Simulation summary

Ba8Mg2Au (space group C2/m); r²SCAN; μ_Mg: 0.10 μB; μ_Au: -0.04 μB
Nb4Cr2C3P3 (space group C2/c); r²SCAN; μ_Cr: 2.14 μB
InY<sub>14</sub>La (space group Amm2, No. 38); r²SCAN; μ_In: 0.05 μB
CuPd<sub>2</sub>Co (space group P4/mmm, No. 123); r²SCAN; μ_Co: 2.23 μB; μ_Pd: 0.25 μB
CoFe<sub>2</sub>B<sub>2</sub> (space group Immm, No. 71); r²SCAN; μ_Fe: 2.38 μB; μ_Co: 1.05 μB; μ_B: -0.09 μB
Fe<sub>5</sub>Sc<sub>2</sub>GeB<sub>2</sub> (space group P4/mbm, No. 127); r²SCAN; μ_Sc: -0.37 μB; μ_Ge: -0.08 μB; μ_B: -0.18 μB
PuAl<sub>2</sub>Br<sub>8</sub> (space group C2/c, No. 15); r²SCAN+rVV10; μ_Pu: 5.56 μB
UAg<sub>2</sub>NaCl<sub>8</sub> (space group P-1, No. 2); r²SCAN+U; μ_U: 1.15 μB